Q: What does r2SCAN, from the Fermi surface give for Al11Tc2W2 in P-1?
A: The mean plasma frequency is 1.87 eV.

Q: What does DFT-r2SCAN give for Hf2SmKO6 in Pmc2_1 (NSP calculation)?
A: The formation energy is -3.5 eV per atom.

Q: What does DFT-r2SCAN give for InH6P3O6 in R-3?
A: The formation energy is -1.2 eV per atom.

Q: What does DFT-r2SCAN give for Cs2PaF7 in C2/c?
A: The net magnetic moment is 0.0 μB per atom.

Task: estimate the strained cells' stresses (r2SCAN+rVV10) result for molybdenum sulfide selenide in R3m (temperature: 300, bands: hse06, carriers: holes, doping: 19).
Answer: longitudinal modulus, as AMSET was given it 103 GPa

Task: estimate the DFT-r2SCAN result for In2Cu in P4/mmm.
Answer: density 7.97 g/cm³, energy above competing phases 62 meV/atom, cohesive energy 2.91 eV/atom and states at Fermi level 0.28 per eV per atom

Q: What does anisotropic Eliashberg theory in PBEsol give for Os3ReY2 in P6_3/mmc?
A: The superconducting temperature by anisotropic Eliashberg theory is 11.7 K.

Q: What does DFT-r2SCAN give for HfThN2Te in I4mm?
A: The mean electron effective mass is 1.47 electron masses.

Task: estimate the DFT-r2SCAN result for Th2CN in I41/amd.
Answer: volume 18 Å³ per atom

Task: estimate the DFT-HSE06 result for SnBa3O in Imma.
Answer: net magnetic moment 0.0 μB per atom

Task: estimate the DFT-r2SCAN result for SrBaC4 in C2.
Answer: formation energy -0.1 eV per atom

Q: What does HSE06+D3 give for FeOCl-type zirconium nitride chloride?
A: The net magnetic moment is 0.0 μB per atom.